Calculated properties

Crystal  Space group  System  Functional  Volume [Å³ per atom]
KYIn2Cl6  R3  -  r²SCAN  32.6
TaNbSi3C5  P3m1  -1% uniaxial strain along [1-100]  GGA-PBEsol  11.8
LuGaO3  C2/m  -  SevenNet-l3i5 (machine-learned potential)  12.3
ordered Ni3Al0.5Ga0.5Si2  P6/mmm  -  HISS  12.6